Task: estimate the r²SCAN result for the (012) surface of Y8Al3AsO19 in P21 (remark: may be polar).
Answer: surface energy γ 1.48 J m⁻²

Task: estimate the r2SCAN+rVV10 result for a (211)-oriented surface of BeGeSb2 in I-42d.
Answer: surface energy γ 0.87 J m⁻²

Q: What does r²SCAN give for the (30-31) surface of La3Mg3Ni2Zn in P-62m (no spin)?
A: The surface energy γ is 0.94 J m⁻².

Task: estimate the r²SCAN result for a (111)-oriented surface of Pt3In3Ge4 in Im-3m.
Answer: surface energy γ 0.67 J m⁻²

Q: What does r²SCAN give for a (110)-oriented surface of orthorhombic ZnSiN2 in Pna21?
A: The surface energy γ is 2.08 J m⁻².

Q: What does r²SCAN give for a (110)-oriented surface of Ba24AgN8F23 in P1?
A: The surface energy γ is 0.28 J m⁻².

Task: estimate the r2SCAN+U result for a (211)-oriented surface of BeMo2O4 in Pnma (remark: may be polar).
Answer: surface energy γ 1.90 J m⁻²

Task: estimate the r²SCAN result for a (211)-oriented surface of FeRuIrGe in F-43m.
Answer: surface energy γ 1.96 J m⁻²

Task: estimate the r²SCAN result for a (110)-oriented surface of UTaC2 in Pnma.
Answer: surface energy γ 2.51 J m⁻²

Q: What does r²SCAN give for the (11-21) surface of La3Ni2RuAl3 in P-62m (no spin)?
A: The surface energy γ is 1.07 J m⁻².

Q: What does r²SCAN give for a (001)-oriented surface of Sn2Nb2O7 in C2/m?
A: The surface energy γ is 0.21 J m⁻².

Task: estimate the r²SCAN result for a (111)-oriented surface of Zr5Pt2In4 in Pnma.
Answer: surface energy γ 1.53 J m⁻²

Q: What does r2SCAN+rVV10 give for the (0001) surface of CsPt3In4Ga in P6/mmm?
A: The surface energy γ is 0.33 J m⁻².

Task: estimate the r2SCAN+rVV10 result for the (001) surface of Er2NiRhSb2 in P-4m2 (no spin).
Answer: surface energy γ 1.38 J m⁻²

Q: What does r2SCAN+U give for a (331)-oriented surface of Y2Ni2O7 in Fd-3m (ISPIN = 1) (remark: may be polar)?
A: The surface energy γ is 1.54 J m⁻².

Q: What does r²SCAN give for a (10-12)-oriented surface of Hf4WC5 in P63/mmc?
A: The surface energy γ is 3.01 J m⁻².